{"compound": "ordered Cd₀.₅Hg₀.₅Se", "space_group": "#115", "method": "RPBE", "Hill-averaged shear modulus GH [GPa]": 12.58, "aggregate Young's modulus Y (VRH) [GPa]": 34.16, "stiffness matrix element C11 [GPa]": 62.41, "stiffness matrix element C12 [GPa]": 23.49, "stiffness matrix element C13 [GPa]": 35.05, "stiffness matrix element C33 [GPa]": 48.48}
{"compound": "B2 AlCo", "method": "EAM (force field)", "Hill-averaged shear modulus GH [GPa]": 30.34, "aggregate Young's modulus Y (VRH) [GPa]": 84.51, "stiffness matrix element C11 [GPa]": 140.6, "stiffness matrix element C12 [GPa]": 126.8, "stiffness matrix element C44 [GPa]": 71.42, "experimental value": "Young's modulus = 294 GPa (B2)"}